Simulation summary

We ran PBE0-D3(BJ) on the gas-phase reaction Li(C5Me5) → Li + C5Me5 and found that its initial-state Li-C bond length for the ligand that is lost is 2.072 angstrom, its total Wiberg-Mayer bond order to the dissociating ligand is 0.20, its q_Bader(LG), reactant (LG = leaving group) is -0.86 e and its electronic dissociation energy to unrelaxed fragments is 325 kJ/mol.

When the gas-phase reaction LiMe → Li + Me is calculated with PBE0-D3(BJ), the initial-state Li-C bond length for the ligand that is lost is 1.960 angstrom, the total Wiberg-Mayer bond order to the dissociating ligand is 0.46, the inverse compliance constant of the breaking bond is 113 N/m, the q_Bader(LG), reactant (LG = leaving group) is -0.89 e and the electronic dissociation energy to unrelaxed fragments is 232 kJ/mol.